First-principles data

tetragonal Al$_{3}$Zr [#139], D0₂₃, [110] uniaxial tensile stress, other stress components relaxed to zero by RPBE -> true stress at 1% elongation 2.06 GPa, true stress at 2.5% elongation 4.81 GPa, true stress at 5% elongation 8.58 GPa, true stress at 7.5% elongation 11.4 GPa, true stress at 10% elongation 13.3 GPa, true stress at 12.5% elongation 14.6 GPa
orthorhombic Mo$_{2}$C [#60], ζ-Fe$_{2}$N structure type, a < c < b setting, uniaxial tensile stress along [010] with all other stress components relaxed to zero by r2SCAN meta-GGA -> true stress at 1% elongation 3.82 GPa, true stress at 2.5% elongation 9.16 GPa, true stress at 5% elongation 17.1 GPa, true stress at 7.5% elongation 23.6 GPa, true stress at 10% elongation 28.8 GPa
W [#229], ordered Zr-for-W substitution (1 per 16 W sites), W$_{15}$Zr (Pm-3m), neutral cell, [100] uniaxial tension with lateral and shear stresses relaxed by r2SCAN meta-GGA -> true stress at 1% elongation 4.22 GPa, true stress at 2.5% elongation 9.96 GPa, true stress at 5% elongation 17.7 GPa, true stress at 7.5% elongation 23.4 GPa, true stress at 10% elongation 27.4 GPa, true stress at 12.5% elongation 30.1 GPa
cubic Al$_{2}$Pt [#225], cubic fluorite, constant equitriaxial tension of 2 GPa plus stretching along [100], other σ components relaxed, Δσ and Δε taken from the equitriaxial state by r2SCAN meta-GGA (remark: past the first instability in r2SCAN) -> true stress at 55% elongation 36.7 GPa, true stress at 57.5% elongation 36.4 GPa, true stress at 60% elongation 35.9 GPa
hexagonal ZnO [#186], wurtzite phase, tensile loading in the [0001] direction under 4 GPa constant confining pressure, remaining stresses relaxed, stress and strain measured from the hydrostatically compressed state by RPBE -> true stress at 15% elongation 23.1 GPa, true stress at 15.9% elongation 23.4 GPa, true stress at 16.2% elongation 23.4 GPa, true stress at 16.9% elongation 23.0 GPa, true stress at 17.5% elongation 22.1 GPa
GaAs [#216], ordered N-for-As substitution (1 per 8 As sites), Ga$_{8}$As$_{7}$N (F$\bar{4}$3m), uncharged cell, stretched in the [111] direction with all other strains free to relax by RPBE -> true stress at 1% elongation 1.10 GPa, true stress at 2.5% elongation 2.67 GPa, true stress at 3.8% elongation 3.89 GPa, true stress at 4.4% elongation 4.37 GPa, true stress at 5% elongation 4.81 GPa
cubic ZnSe [#216], under [110] uniaxial tensile stress by r2SCAN meta-GGA -> true stress at 15% elongation 8.31 GPa, true stress at 17.5% elongation 8.95 GPa, true stress at 20% elongation 9.35 GPa, true stress at 22.5% elongation 9.61 GPa, true stress at 25% elongation 9.76 GPa, true stress at 27.5% elongation 9.80 GPa
cubic NiSi$_{2}$ [#225], CaF2-type, under uniaxial tensile stress along [111] by DFT (PBEsol) -> true stress at 15% elongation 19.0 GPa, true stress at 17.5% elongation 20.7 GPa, true stress at 20% elongation 22.4 GPa, true stress at 22.5% elongation 24.0 GPa, true stress at 25% elongation 25.1 GPa, true stress at 26.2% elongation 25.2 GPa
hexagonal WSe$_{2}$ [#194], 2H, uniaxial tensile stress along [0001] by rev-vdW-DF2 -> true stress at 1% elongation 0.36 GPa, true stress at 2.5% elongation 0.78 GPa, true stress at 5% elongation 1.22 GPa, true stress at 7.5% elongation 1.46 GPa, true stress at 10% elongation 1.49 GPa, true stress at 11.4% elongation 1.50 GPa
cubic GaSb [#216], stretched along [111] with all other stress components relaxed to a constant 4 GPa hydrostatic pressure, stress and strain in excess of their hydrostatic values by r2SCAN meta-GGA -> true stress at 15% elongation 13.4 GPa, true stress at 17.5% elongation 14.2 GPa, true stress at 20% elongation 14.6 GPa, true stress at 22.5% elongation 14.5 GPa, true stress at 25% elongation 14.3 GPa
Ge [#227], ordered Sn-for-Ge substitution (1 per 16 Ge sites), Ge$_{15}$Sn (R3m), uncharged cell, stretched in the [111] direction with all other strains free to relax by DFT (PBEsol) -> true stress at 15% elongation 12.2 GPa, true stress at 17.5% elongation 12.6 GPa, true stress at 20% elongation 12.5 GPa, true stress at 22.5% elongation 11.7 GPa
CoAl [Pm-3m], under a constant hydrostatic pressure of 4 GPa, in tension along [111], other stresses relaxed, stress and strain counted from the hydrostatic state by r2SCAN meta-GGA (remark: run without spin, though a magnetic state lies lower at the highest stress) -> true stress at 30% elongation 36.0 GPa, true stress at 32.5% elongation 35.4 GPa
hexagonal AlTi$_{2}$C [#194], Mn+1AXn (MAX) phase, pulled along [2$\bar{1}$$\bar{1}$0], remaining stress components fully relaxed by RPBE -> true stress at 15% elongation 26.7 GPa, true stress at 17.5% elongation 28.7 GPa, true stress at 20% elongation 29.8 GPa, true stress at 21.2% elongation 29.7 GPa, true stress at 22.5% elongation 28.6 GPa
hexagonal InN [#186], WZ, [2$\bar{1}$$\bar{1}$0] tension, other σ$_{ij}$ = 0 by r2SCAN meta-GGA -> true stress at 15% elongation 18.0 GPa, true stress at 17.5% elongation 19.6 GPa, true stress at 18.7% elongation 19.7 GPa, true stress at 20% elongation 19.6 GPa
Cu [#225], ordered Ir-for-Cu substitution (1 per 16 Cu sites), neutral Cu$_{15}$Ir cell of space group Im-3m, uniaxial tension along [110], other stress components relaxed by DFT (PBEsol) -> true stress at 1% elongation 1.54 GPa, true stress at 2.5% elongation 3.43 GPa, true stress at 5% elongation 5.32 GPa, true stress at 6.2% elongation 5.78 GPa, true stress at 7.5% elongation 5.89 GPa, true stress at 8.1% elongation 5.86 GPa
BAs [F-43m], under a constant hydrostatic pressure of 8 GPa, in tension along [100], other stresses relaxed, stress and strain counted from the hydrostatic state by DFT (PBEsol) -> true stress at 15% elongation 39.6 GPa, true stress at 17.5% elongation 45.1 GPa, true stress at 20% elongation 50.1 GPa, true stress at 22.5% elongation 54.3 GPa, true stress at 25% elongation 57.0 GPa, true stress at 27.5% elongation 58.9 GPa
AlN [P63mc], ordered alloy with Te on 1 of 8 N sites, wurtzite structure, neutral Al8N7Te cell of symmetry P3m1, in tension along [0001], other stresses relaxed by RPBE (remark: the structure may change to another form before the highest stress) -> true stress at 9.1% elongation 10.5 GPa, true stress at 11.6% elongation 14.4 GPa, true stress at 14.1% elongation 17.6 GPa, true stress at 16.6% elongation 19.8 GPa, true stress at 18.4% elongation 20.3 GPa, true stress at 19.1% elongation 20.2 GPa
rhombohedral GeTe [#160], polar rhombohedral phase, uniaxial tensile stress along [10$\bar{1}$1], lateral stresses relaxed by DFT (PBEsol) -> true stress at 30% elongation 3.37 GPa, true stress at 32.5% elongation 3.36 GPa, true stress at 35% elongation 3.35 GPa, true stress at 37.5% elongation 3.30 GPa